{"compound": "Cd1 Cu1 Ga1 S3", "space_group": "Cm, No. 8", "method": "HSE06 hybrid DFT", "hole Fermi surface complexity factor (HSE06)": 4.6, "minimum effective mass of holes over all directions at the HSE06 level [m_e]": 0.28, "HSE06 hole effective mass along the heaviest direction [m_e]": 39.86, "smallest HSE06 direct gap between the top two valence bands near the band edge [eV]": 0.25, "assured HSE06 complexity factor for holes": 3.6, "assured hole density-of-states effective mass (HSE06) [m_e]": 1.47}
{"compound": "Cs2Cd2Te2S", "space_group": "C2/m", "method": "DD-r2SCANH with spin-orbit coupling", "energy by which the lowest direct gap exceeds the band gap with the DD-r2SCANH functional [eV]": 0.00}
{"compound": "ordered Hf0.5Ti0.5O2", "space_group": "P2/c, No. 13", "system": "no spin", "method": "r2SCAN+U", "density [g/cm^3]": 7.23, "observed": "Hf0.5Ti0.5O2 (Pbcn): density = 7.21 g/cm³"}
{"compound": "(001) Ir3 Mo1 Ti4 surface", "space_group": "I4/mmm, No. 139", "method": "r2SCAN meta-GGA", "surface energy per unit area [J/m^2]": 2.52}
{"compound": "As2 Ge3 P1", "space_group": "C2/m, No. 12", "method": "r2SCAN meta-GGA", "bulk modulus [GPa]": 24}
{"compound": "(123) Cd1 Ge7 In16 Te32 surface", "space_group": "I-4, No. 82", "method": "r2SCAN meta-GGA", "remark": "perhaps lowered by a distortion", "surface energy per unit area [J/m^2]": 0.24}
{"compound": "Br4 Ge1 Mn1", "space_group": "C2/m, No. 12", "method": "r2SCAN+rVV10", "remark": "the magnetic order is undecided", "net magnetization [μB per atom]": 0.83}
{"compound": "HoIn", "space_group": "Pm-3m", "method": "r2SCAN meta-GGA", "shear modulus [GPa]": 23, "E [GPa]": 62}
{"compound": "(101) Al1 Au4 Cu3 surface", "space_group": "I4/mmm, No. 139", "method": "r2SCAN meta-GGA", "surface energy per unit area [J/m^2]": 1.21}
{"compound": "Cu2 Ho6 In1", "space_group": "Immm, No. 71", "method": "r2SCAN meta-GGA", "bulk modulus [GPa]": 59}
{"compound": "Cd1 Na4 P2", "space_group": "R-3m, No. 166", "method": "HSE06 hybrid DFT", "theoretical band gap [eV]": 1.43}
{"compound": "Ag1 Al1 Se1 Te1", "space_group": "Cc, No. 9", "method": "r2SCAN+rVV10", "density [g/cm^3]": 5.22, "decomposition energy ΔEd (compound minus competing phases) [meV/atom]": 25, "energy of cohesion [eV atom⁻¹]": 3.57}
{"compound": "CuGePS", "space_group": "R3m", "method": "r2SCAN meta-GGA", "V/N [Å3/atom]": 18.7}
{"compound": "InGa2P3", "space_group": "Cc", "method": "r2SCAN meta-GGA", "shear modulus [GPa]": 48, "E [GPa]": 120}
{"compound": "In3 S6 Sc1", "space_group": "I41/amd, No. 141", "method": "r2SCAN+rVV10", "V/N [Å3/atom]": 23.4}
{"compound": "Fe1 O12 P3 Ti1 Zn1", "space_group": "R3c, No. 161", "method": "PBE0", "DFT-PBE0 energy gap Eg [eV]": 4.94}
{"compound": "Ag1 Al3 Ca3 Ge2", "space_group": "P-62m, No. 189", "method": "r2SCAN+rVV10", "bulk modulus [GPa]": 55}
{"compound": "C1 Mo1 V1", "space_group": "P3m1, No. 156", "system": "no spin", "method": "r2SCAN meta-GGA", "ΔEf [eV atom⁻¹]": -0.36}
{"compound": "Mg1 N3 Ta2", "space_group": "P63/mcm, No. 193", "system": "interstitial iron (Fe_i)", "method": "the study of a defect (r2SCAN, against HSE06's band edges)", "mid-gap defect formation energy in the most favourable chemical-potential limit [eV]": 8.98, "interstitial E_f at EF = Eg/2 (elemental chemical potential) [eV]": 8.98}
{"compound": "(110) Nowotny–Juza LiZnP surface", "method": "r2SCAN meta-GGA", "r2SCAN molecular adsorption energy of H2 [eV]": -0.07}
{"compound": "Mg5 Pt3", "space_group": "C2/m, No. 12", "method": "r2SCAN meta-GGA", "density [g/cm^3]": 8.36, "decomposition energy ΔEd (compound minus competing phases) [meV/atom]": 42, "energy of cohesion [eV atom⁻¹]": 3.95, "total density of states (TDOS) at EF [per eV per atom]": 0.31}
{"compound": "B1 Ni4 Pt12 Si16", "space_group": "Pm, No. 6", "system": "no spin", "method": "r2SCAN meta-GGA", "density [g/cm^3]": 10.86, "energy of cohesion [eV atom⁻¹]": 5.58, "total density of states (TDOS) at EF [per eV per atom]": 0.322}
{"compound": "Ca5 In3", "space_group": "I4/mcm, No. 140", "method": "r2SCAN meta-GGA", "shear modulus [GPa]": 16, "E [GPa]": 40}
{"compound": "CaBi3O6", "space_group": "C2/c", "system": "(011) surface, atoms: as cut", "method": "band alignment in G0W0 (on r2SCAN's bands)", "IP (G0W0) [eV]": 6.66, "depth of the G0W0 quasiparticle conduction band edge below the vacuum level [eV]": 4.44}
{"compound": "Al3 Co1 Y10", "space_group": "P63/mmc, No. 194", "method": "r2SCAN+rVV10", "shear modulus [GPa]": 22, "E [GPa]": 58}
{"compound": "(100) Co2 In1 Zr2 surface", "space_group": "P4/mbm, No. 127", "method": "r2SCAN meta-GGA", "surface energy per unit area [J/m^2]": 1.94}
{"compound": "Ga1 Se1 Si1", "space_group": "R-3m, No. 166", "method": "DFT (PBEsol)", "ΔEf [eV atom⁻¹]": -0.36}
{"compound": "Mg2CoGa3", "space_group": "Cmcm", "method": "r2SCAN meta-GGA", "bulk modulus [GPa]": 82}
{"compound": "(0001) Al1 Ge1 Po1 surface", "space_group": "R-3m, No. 166", "method": "r2SCAN+D4", "surface energy per unit area [J/m^2]": 0.10}
{"compound": "Pb31WSe32", "space_group": "Fmm2", "method": "r2SCAN+rVV10", "ΔEf [eV atom⁻¹]": -0.61}
{"compound": "(111) MgCu2-type SrPt2 surface", "method": "PET-MAD, on structures that it relaxed and DFT didn't", "remark": "on (111)", "energy barrier for dissociating gaseous H2 on the surface from a machine learning force field (MLFF), with structures optimised by the same model [eV]": 0.00}
{"compound": "fcc Cd", "method": "r2SCAN+rVV10", "ΔEf [eV atom⁻¹]": 0.02, "observed": "Cd (α): formation enthalpy = -0.14 kcal/mol (298 K, relative to γ-Cd)"}